Computed values

cubic Ge [#227], primary knock-on germanium atom, [-0.04 -0.73 1] recoil in a 144-atom cell at 0 K, 4-fold Ge coordination, launched 35° from the vector to a bonded neighbour, initial line of flight passing 0.6 Å from the Ge atom 4.0 Å ahead by r²SCAN molecular dynamics -> maximum displacement of the primary knock-on atom after a recoil of 20.6 eV 5.45 Å, maximum displacement of the primary knock-on atom after a recoil of 24.8 eV 5.30 Å, maximum displacement of the primary knock-on atom after a recoil of 29.7 eV 5.44 Å, maximum displacement of the primary knock-on atom after a recoil of 35.7 eV 5.50 Å, maximum displacement of the primary knock-on atom after a recoil of 42.8 eV 5.56 Å, maximum displacement of the primary knock-on atom after a recoil of 46.9 eV 5.59 Å
AlN [P63mc], recoiling Al atom, wurtzite structure, bonded to 4 N, 192-atom cell at 0 K, kicked along [-0.51 0.89 -0.38 -1], 42° from pointing at a bonded neighbour, on a line that passes 0.5 Å from the N atom 4.3 Å ahead by r²SCAN molecular dynamics -> maximum displacement of the primary knock-on atom after a recoil of 35.7 eV 3.31 Å, maximum displacement of the primary knock-on atom after a recoil of 42.8 eV 4.32 Å, maximum displacement of the primary knock-on atom after a recoil of 46.9 eV 4.71 Å, maximum displacement of the primary knock-on atom after a recoil of 51.4 eV 5.07 Å
cubic magnesium oxide MgO [#225], primary knock-on oxygen atom, PKA bonded to 6 Mg, 184-atom supercell, T = 0 K, recoil about 3° off [211] and 33° from the direction to a bonded neighbor, impact parameter 1.1 Å with the Mg atom 1.8 Å ahead by r²SCAN molecular dynamics (remark: the pseudopotentials are a few % off in the closest collision) -> maximum displacement of the primary knock-on atom after a recoil of 67.5 eV 3.76 Å, maximum displacement of the primary knock-on atom after a recoil of 74 eV 5.54 Å
cubic Si [#227], primary knock-on silicon atom, [0.33 0.32 1] recoil in a 144-atom cell at 0 K, 4-fold Si coordination, launched 30° from the vector to a bonded neighbour, initial line of flight passing 1.2 Å from the Si atom 2.0 Å ahead by r²SCAN molecular dynamics -> maximum displacement of the primary knock-on atom after a recoil of 22.6 eV 4.87 Å, maximum displacement of the primary knock-on atom after a recoil of 24.8 eV 5.89 Å
cubic C [#227], primary knock-on carbon atom, [-1 -0.32 -0.49] recoil in a 184-atom cell at 0 K, 4-fold C coordination, launched 54° from the vector to a bonded neighbour, initial line of flight passing 0.4 Å from the C atom 2.9 Å ahead by r²SCAN molecular dynamics -> maximum displacement of the primary knock-on atom after a recoil of 39.1 eV 3.16 Å, maximum displacement of the primary knock-on atom after a recoil of 42.8 eV 3.36 Å
cubic SiC [#216], primary knock-on carbon atom, PKA bonded to 4 Si, 184-atom supercell, T = 0 K, recoil about 3° off [-1-1-1] and 3° from the direction to a bonded neighbor, impact parameter 0.1 Å with the Si atom 1.9 Å ahead by r²SCAN molecular dynamics -> maximum displacement of the primary knock-on atom after a recoil of 35.7 eV 1.74 Å, maximum displacement of the primary knock-on atom after a recoil of 42.8 eV 1.91 Å, maximum displacement of the primary knock-on atom after a recoil of 46.9 eV 2.04 Å, maximum displacement of the primary knock-on atom after a recoil of 51.4 eV 3.10 Å
cubic ordered Si0.5Ge0.5 [#216], primary knock-on germanium atom, PKA bonded to 4 Si, 144-atom supercell, T = 0 K, recoil about 3° off [100] and 52° from the direction to a bonded neighbor, impact parameter 1.8 Å with the Si atom 4.2 Å ahead by r²SCAN molecular dynamics -> maximum displacement of the primary knock-on atom after a recoil of 6.91 eV 1.65 Å, maximum displacement of the primary knock-on atom after a recoil of 8.29 eV 2.08 Å, maximum displacement of the primary knock-on atom after a recoil of 9.95 eV 2.78 Å, maximum displacement of the primary knock-on atom after a recoil of 11.9 eV 3.29 Å, maximum displacement of the primary knock-on atom after a recoil of 14.3 eV 3.65 Å, maximum displacement of the primary knock-on atom after a recoil of 15.7 eV 3.94 Å
aluminum oxide Al2O3, primary knock-on oxygen atom, corundum-type, 190-atom simulation cell at 0 K, primary knock-on atom bonded to 4 Al, launched ~3° off [10-10] and 39° off the vector to a bonded neighbour, aimed to miss the O atom 2.9 Å ahead by 0.2 Å by r²SCAN molecular dynamics -> maximum displacement of the primary knock-on atom after a recoil of 35.7 eV 3.38 Å, maximum displacement of the primary knock-on atom after a recoil of 42.8 eV 3.58 Å, maximum displacement of the primary knock-on atom after a recoil of 51.4 eV 4.03 Å, maximum displacement of the primary knock-on atom after a recoil of 56.3 eV 4.89 Å, maximum displacement of the primary knock-on atom after a recoil of 61.6 eV 4.80 Å
tungsten sulfide WS2, primary knock-on sulfur atom, 2H polytype, bonded to 3 W, 150-atom cell at 0 K, at r2SCAN+rVV10's lattice, kicked about 3° off the line of one of its bonds, away from that neighbour, 98° from pointing at a bonded neighbour, 133° from the c axis, on a line that passes 0.3 Å from the S atom 4.8 Å ahead by r²SCAN molecular dynamics -> maximum displacement of the primary knock-on atom after a recoil of 6.91 eV 1.72 Å, maximum displacement of the primary knock-on atom after a recoil of 8.29 eV 2.26 Å, maximum displacement of the primary knock-on atom after a recoil of 9.09 eV 2.56 Å, maximum displacement of the primary knock-on atom after a recoil of 9.95 eV 4.72 Å
SiO2, primary knock-on oxygen atom, α-quartz lattice, CN = 2 (Si), N_atoms = 180, T = 0 K, angle of recoil to [11-20] ≈ 3°, to an outward bond vector = 22°, impact parameter b = 0.3 Å for O at 4.9 Å along the recoil direction by r²SCAN molecular dynamics -> maximum displacement of the primary knock-on atom after a recoil of 35.7 eV 3.65 Å, maximum displacement of the primary knock-on atom after a recoil of 39.1 eV 4.88 Å, maximum displacement of the primary knock-on atom after a recoil of 42.8 eV 5.94 Å
cubic gallium arsenide GaAs [#216], primary knock-on arsenic atom, primary knock-on atom with 4 bonds to Ga, initial velocity along [-0.08 -1 -0.75], 33° from head-on with a bonded neighbor, aimed 0.6 Å wide of the As atom 4.0 Å ahead, 144-atom system at 0 K by r²SCAN molecular dynamics -> maximum displacement of the primary knock-on atom after a recoil of 6.91 eV 1.56 Å, maximum displacement of the primary knock-on atom after a recoil of 9.95 eV 2.11 Å, maximum displacement of the primary knock-on atom after a recoil of 11.9 eV 2.46 Å, maximum displacement of the primary knock-on atom after a recoil of 14.3 eV 2.91 Å, maximum displacement of the primary knock-on atom after a recoil of 17.2 eV 3.53 Å, maximum displacement of the primary knock-on atom after a recoil of 20.6 eV 4.84 Å
Si3N4, primary knock-on nitrogen atom, β-Si3N4 structure, PKA off the threefold axes with 3 Si neighbors, 182-atom supercell, 0 K, recoil toward one neighbor at ~3° to that bond axis, 3° from the direction to a bonded neighbor, 90° from the c axis, impact parameter 0.1 Å with the Si atom 1.7 Å ahead by r²SCAN molecular dynamics -> maximum displacement of the primary knock-on atom after a recoil of 11.9 eV 0.61 Å, maximum displacement of the primary knock-on atom after a recoil of 14.3 eV 0.71 Å, maximum displacement of the primary knock-on atom after a recoil of 17.2 eV 0.82 Å, maximum displacement of the primary knock-on atom after a recoil of 20.6 eV 0.97 Å, maximum displacement of the primary knock-on atom after a recoil of 24.8 eV 1.12 Å, maximum displacement of the primary knock-on atom after a recoil of 29.7 eV 1.30 Å